Formula, Symmetry, System, Functional, Remark, Valence band maximum below the vacuum level [eV]
Ba₂CdBi₂(100) slab, "Cmc2₁, No. 36", 10.0 Å thick film, r2SCAN+rVV10, -, 3.6
aluminium oxide (Al₂O₃), "C2/c, No. 15", "(010) facet, 11.5 Å thick film", DFT-LDA, -, 7.2
CaHgI₂(112̄0) slab, "R3̄m, No. 166", 15.4 Å thick film, HSEsol, -, 6.2
CsCdInP₂(100) slab, "C2/m, No. 12", 13.7 Å thick film, rev-vdW-DF2, -, 3.7
Na₂TlNbO₄(100) slab, "I4̄2m, No. 121", 8.8 Å thick film, GGA-PBEsol, -, 6.1
Pb₃S₂Se(010) slab, "P2₁/m, No. 11", 6.3 Å thick film, GGA-PBEsol, -, 4.5
CuCdGaS3, Cm, "(010) surface, 5.7 Å film", r2SCAN meta-GGA, -, 5.3
K2MgH3F, Immm, "(010) surface, 10.1 Å film", r2SCAN+D4, -, 3.7
ordered GeSe₀.₅Te₀.₅(010) slab, "Cm, No. 8", 4.0 Å thick film, HSE06 hybrid DFT, -, 5.3
BaZnP, C2/m, "(010) surface, 12.5 Å film", GGA-PBEsol, -, 3.0
ε-InSe, P-6m2, "sheet, 1 layer", rev-vdW-DF2, -, 6.2
K₂SCl₆(001) slab, "C2/m, No. 12", 11.1 Å thick film, PBEsol+D3, -, 6.4
Mn₂CoO₆, -, "Co_Mn (q = 0) in a sheet, 27-atom host supercell", r2SCAN meta-GGA, not the ground state, 8.4
RbSr₂BiO₅(100) slab, "Immm, No. 71", 4.2 Å thick film, r2SCAN+D3(BJ), -, 4.4
Al₃PAs₂(100) slab, "I4̄m2, No. 119", 7.9 Å thick film, HSE06 hybrid DFT, -, 6.0
ordered Cd₀.₆Zn₀.₄S₀.₆Se₀.₄(100) slab, "Imm2, No. 44", 6.0 Å thick film, r2SCAN+rVV10, -, 5.8
ordered W₀.₅Mo₀.₅S₁.₅Se₀.₅, "Pmn2₁, No. 31", "freestanding sheet, 2 ML", r2SCAN+D3(BJ), doubtful, 5.8
BiGaO₃(001) slab, "Pnma, No. 62", 10.8 Å thick film, N12-SX, "doubtful: the cells may differ in a second way, such as a distortion that only some of them made, so their differences needn't come from the stated change", 5.4
ordered Cd₀.₂Zn₀.₈Se₀.₈Te₀.₂(112̄0) slab, "R3m, No. 160", 6.1 Å thick film, HSE06 hybrid DFT, -, 6.1
Pb₃SeTe₂(100) slab, "Pmmn, No. 59", 8.9 Å thick film, v2-sregTM, -, 4.8
RbIn₄I₅, -, "slab model of the (100) surface, ~11 Å thick ({310} of the parent cubic lattice)", mTASK, "doubtful: the run may have ended in a false, metastable or unconverged electronic or spin state", 4.6
ordered MoS₁.₅Te₀.₅, "C2/m, No. 12", "freestanding sheet, 1L", HLE17, doubtful, 6.2
gallium orthotantalate (GaTaO₄), "Pbcn, No. 60", "(010) facet, 17.4 Å thick film", HISS, -, 8.8
K2HgCl4, C2/m, "(010) surface, 6.2 Å film", HSE06 hybrid DFT, -, 6.3